LiGaCl4, sheet by HSE06 => ionisation energy 8.84 eV
ZrNBr, sheet, +1% biaxial strain in its plane by HSE06@PBE => ionisation energy 7.04 eV